Computed values

Crystal & Space group & System & Method & VBM depth below vacuum [eV] \\
\hline
chalcopyrite ZnGeP2 & I-42d & (110) surface plane, thickness t = 3.9 Å & DFT (PBE) & 5.71 \\
ordered InP0.5Sb0.5 & R3m & (11-20) surface plane, thickness t = 4.4 Å & DFT (PBE) & 5.09 \\
Li2HfO3 & C2/c & (010) surface, 13.4 Å film & DFT (PBEsol) & 5.50 \\
NaLi2H3 & P-3m1 & (10-10) surface plane, thickness t = 7.9 Å & HSE06@PBE & 4.24 \\